## ScMgCuS₃ [R3m, No. 160]
r2SCAN+rVV10 results
r2SCAN (∂p/∂T)_V at room temperature: 3.33 MPa/K

## B2O3 [Cc]
r2SCAN results
r2SCAN (∂p/∂T)_V at room temperature: 1.11 MPa/K

## Th₅Gd₂O₁₃ [P1, No. 1]
r2SCAN results
r2SCAN (∂p/∂T)_V at room temperature: 4.27 MPa/K

## hexagonal lanthanum oxide [P-3m1, No. 164]
r2SCAN results
r2SCAN (∂p/∂T)_V at room temperature: 4.52 MPa/K

## beta-calcium nitride
r2SCAN results
r2SCAN (∂p/∂T)_V at room temperature: 2.16 MPa/K